Calculated properties

Crystal & Case & Functional & Remark & ¹⁹F hyperfine A-tensor eigenvalue with the smallest absolute value [MHz] & Middle-magnitude ¹⁹F HFC tensor principal component [MHz] & Largest-magnitude principal value of the ¹⁹F hyperfine tensor [MHz] & Core spin-polarization component of the ¹⁹F isotropic HFCC [MHz] \\
\hline
α-quartz GeO2 & pair made of fluorine replacing oxygen and fluorine replacing oxygen, charge +1, spin 1/2, about C1 symmetry, nucleus: F with 1 Ge at 1.72 Å, part of the defect, 3.2 Å from the atom with the most spin & HSE06 & this charge is never the stable one; in a test radical the isotropic part was over 25% off the all-electron value & 2.70 & 2.87 & 7.48 & -0.12 \\